DFT results

[SOGGA] Hf2AlSi2 in C2/m: electronic density of states near the Fermi level (within about 0.4 eV) = 0.399 states/eV per atom
[GGA-PBEsol] BaAuAgSn2 in F222: electronic density of states near the Fermi level (within about 0.4 eV) = 0.396 states/eV per atom, max. Γ phonon freq. (computed cell) = 165.7 cm^-1
[HSE] MgAuAl in F-43m: electronic density of states near the Fermi level (within about 0.4 eV) = 0.340 states/eV per atom, max. Γ phonon freq. (computed cell) = 273.2 cm^-1
[GGA-PBEsol] ordered In0.5Al0.5BP2 in Pm: electronic density of states near the Fermi level (within about 0.4 eV) = 0.085 states/eV per atom, G_Hill = 56.96 GPa, VRH Young's modulus = 142.6 GPa, max. Γ phonon freq. (computed cell) = 717.2 cm^-1, ν_VRH = 0.252, empirical-model Hv = 8.600 GPa
[r²SCAN] Ta8Co3Si in P422: electronic density of states near the Fermi level (within about 0.4 eV) = 0.851 states/eV per atom, max. Γ phonon freq. (computed cell) = 406.5 cm^-1, mixing energy relative to Ta2Si and Ta2Co in the I4/mcm structure = -10.19 meV per atom
[BEEF-vdW] NbV3Pd8 in C2/m: electronic density of states near the Fermi level (within about 0.4 eV) = 0.879 states/eV per atom
[HSE] Hf2Ti3NbN6 in P-3m1: electronic density of states near the Fermi level (within about 0.4 eV) = 0.339 states/eV per atom
[DFT-LDA] TaTi2C3 in P4/nmm: electronic density of states near the Fermi level (within about 0.4 eV) = 0.250 states/eV per atom
[mBEEF] Ca2Mn4N2AsP in Amm2 (remark: not the ground state): electronic density of states near the Fermi level (within about 0.4 eV) = 0.534 states/eV per atom, electron spin polarization in an energy window around E_F = -2.54 %, max. atomic spin moment m_s = 2.367 Bohr magnetons
[AM05] Ca3YAl8 in P3m1: electronic density of states near the Fermi level (within about 0.4 eV) = 0.526 states/eV per atom
[HSE] Ti3NbV2Bi2 in I4mm: electronic density of states near the Fermi level (within about 0.4 eV) = 0.602 states/eV per atom, max. Γ phonon freq. (computed cell) = 268.7 cm^-1, mixing energy relative to Ti2VBi and Nb2VBi in the P4/mmm structure = -9.417 meV per atom
[GGA-PBEsol] HfTi3Ta4Ge4 in I4mm: electronic density of states near the Fermi level (within about 0.4 eV) = 0.552 states/eV per atom, max. Γ phonon freq. (computed cell) = 266.7 cm^-1, mixing energy relative to HfTaGe and TiTaGe in the P4/nmm structure = 8.856 meV per atom
[HSE] FeIr3 in Fmmm: electronic density of states near the Fermi level (within about 0.4 eV) = 0.457 states/eV per atom, electron spin polarization in an energy window around E_F = -2.26 %, max. atomic spin moment m_s = 3.580 Bohr magnetons
[HISS] Fe3AlSi2 in P4/mmm: electronic density of states near the Fermi level (within about 0.4 eV) = 0.169 states/eV per atom
[GGA-PBEsol] CoPtCu10 in C2/m: electronic density of states near the Fermi level (within about 0.4 eV) = 0.581 states/eV per atom, electron spin polarization in an energy window around E_F = -42.82 %, max. atomic spin moment m_s = 1.349 Bohr magnetons
[sX-LDA] Sr6Ag3AlSn2 in C2, +2% uniaxial strain along [001]: electronic density of states near the Fermi level (within about 0.4 eV) = 0.690 states/eV per atom
[GGA-PBEsol] Mn3Si in P4/mmm: electronic density of states near the Fermi level (within about 0.4 eV) = 1.251 states/eV per atom
[HSE] Ti2NbAl9 in P-3m1: electronic density of states near the Fermi level (within about 0.4 eV) = 0.430 states/eV per atom
[r²SCAN] B2Al4N3As3 in P3m1: electronic density of states near the Fermi level (within about 0.4 eV) = 0.181 states/eV per atom
[PBEsol+SOC] Mn3AuN in P-4m2: electronic density of states near the Fermi level (within about 0.4 eV) = 0.905 states/eV per atom, max. atomic spin moment m_s = 2.917 Bohr magnetons, maximum on-site orbital magnetic moment (absolute value) = 0.028 Bohr magnetons
[r²SCAN+SOC] HfPd2Au in Fmmm: electronic density of states near the Fermi level (within about 0.4 eV) = 0.289 states/eV per atom
[DFT-LDA] ordered Hf0.75Zr0.25C in Pm-3m: electronic density of states near the Fermi level (within about 0.4 eV) = 0.149 states/eV per atom
[optB86b-vdW] Ti3Nb3Al2C4 in P-3m1: electronic density of states near the Fermi level (within about 0.4 eV) = 0.322 states/eV per atom
[r²SCAN+D3(BJ)-ATM] Sr2PdPtSb2 in Pc, on the lattice of Sr2PdPtAs2: electronic density of states near the Fermi level (within about 0.4 eV) = 0.365 states/eV per atom